With HSE06 hybrid DFT, we obtain for the point defect Pt_Ti in rutile titanium dioxide (P4₂/mnm, tetragonal) (charge -1, spin 1/2, about D2h symmetry, nucleus: Ti with 6 O at 1.88 to 1.99 Å, 3.58 Å from the atom with the most spin, mean of 4 alike) (remark: hardly checked against measurements for such a metal; the orbital term is left out, and may be large) a ⁴⁷Ti anisotropic hyperfine coupling b (A∥ = a + 2b) of 1.45 MHz.
Calculations on a Ti_Hf-F_O pair in HfZrO₄ (HZO) (Pc, monoclinic) (polar orthorhombic phase, Hf and Zr in alternate (001) planes, charge 0, spin 1/2, on the O site with 2 Hf and 1 Zr at a mean 2.11 Å, about C1 symmetry, nucleus: Ti with 6 O at 2.02 to 2.43 Å and 1 F at 2.15 Å, part of the defect and with the most spin) with HSE06 hybrid DFT (remark: transition-metal guests' couplings missed their lab check; the orbital term is left out, and may be large) yield a ⁴⁷Ti anisotropic hyperfine coupling b (A∥ = a + 2b) of 17.9 MHz.
With HSE06 hybrid DFT, we obtain for the point defect Mo_Ti in tetragonal strontium titanate (I4/mcm, tetragonal) (charge -1, spin 3/2, about C4h symmetry, nucleus: Ti with 6 O at 1.88 to 1.99 Å, 3.9 Å from the atom with the most spin, mean of 6 alike) (remark: hardly checked against measurements for such a metal; some of the distortion may be the host's own; the orbital term is left out, and may be large) a ⁴⁷Ti anisotropic hyperfine coupling b (A∥ = a + 2b) of -0.23 MHz.
Calculations on a Ti_Hf-Si_Hf pair in monoclinic hafnium oxide (charge -1, spin 1/2, about C1 symmetry, nucleus: Ti with 7 O at 2.01 to 2.33 Å and 1 Si at 2.83 Å, part of the defect and with the most spin) with PBEsol on HSE06 geometries (remark: transition-metal guests' couplings missed their lab check; the orbital term is left out, and may be large) yield a ⁴⁷Ti anisotropic hyperfine coupling b (A∥ = a + 2b) of 13.9 MHz.
With r²SCAN on HSE06 geometries, we obtain for a Ti_Mg-Li_Mg pair in cubic MgO (magnesium oxide) (Fm3̄m, cubic) (charge 0, spin 1/2, about Cs symmetry, nucleus: Ti with 6 O at 1.97 to 2.13 Å, part of the defect and with the most spin) (remark: transition-metal guests' couplings missed their lab check; the orbital term is left out, and may be large; in a test radical the isotropic part was over 25% off the all-electron value) a ⁴⁷Ti anisotropic hyperfine coupling b (A∥ = a + 2b) of 16.4 MHz.